Computed values

MoRu (Pmma) was studied in DFT (r2SCAN), where its density equals 11.24 g/cm³, its energy above competing phases equals 114 meV/atom, its cohesive energy equals 5.88 eV/atom and its states at Fermi level equals 1.12 per eV per atom.
NaRhTe2 (R-3m) was studied in r2SCAN+rVV10, where its density equals 6.34 g/cm³, its energy above competing phases equals 42 meV/atom and its cohesive energy equals 3.64 eV/atom.